CsK(OH)I (space group P21/m, No. 11) / r2SCAN+rVV10 / hole effective mass along b 0.56 m_0 / mh* (∥ c) 4.0 m_0
CsRb2I2Br (space group I4/mmm, No. 139) / r2SCAN+rVV10 / m* of holes parallel to the (001) plane 2.1 m_0 / mh* (∥ c) 5.4 m_0